DFT results

Task: estimate the r²SCAN result for Tb3Au3Ga8 (space group Immm).
Answer: DOS(EF) (with SOC) 0.23 per eV per atom

Q: What does r²SCAN give for Ni2TaGa (space group P63/mmc)?
A: The DOS(EF) (with SOC) is 0.59 per eV per atom.

Task: estimate the r²SCAN result for ScRhPtSn (space group I-4m2).
Answer: DOS(EF) (with SOC) 0.25 per eV per atom

Task: estimate the r²SCAN result for La2Rh4SnSb3 (space group P-4m2).
Answer: DOS(EF) (with SOC) 0.53 per eV per atom

Q: What does r²SCAN give for NiPdIO6 (space group P42nm)?
A: The DOS(EF) (with SOC) is 0.25 per eV per atom.

Q: What does r²SCAN give for CaCe2PdPt2Pb3 (space group Amm2)?
A: The DOS(EF) (with SOC) is 0.56 per eV per atom.

Q: What does r2SCAN+rVV10 give for Fr2U3S6 (space group C2/m)?
A: The DOS(EF) (with SOC) is 0.45 per eV per atom.

Task: estimate the r2SCAN+rVV10 result for Hg4MnSe5 (space group I-4).
Answer: DOS(EF) (with SOC) 0.00 per eV per atom